Simulation summary

Within OFR2, ScNb₂Ru₃ (P4/mmm, No. 123) is found to have a volume of 15.7 Å³ per atom.
Within r2SCAN, GaAl2N3 (P3m1) is found to have a lowest optical phonon at the zone centre (negative if imaginary) of 154.4 cm⁻¹, a mean lattice thermal conductivity at 300 K of 141.7 W/(m K), a lattice thermal conductivity across the c axis at 300 K of 169.4 W/(m K), a lattice thermal conductivity along the c axis at 300 K of 86.35 W/(m K) and a mean lattice thermal conductivity at 300 K with a single isotope of each element of 150.0 W/(m K).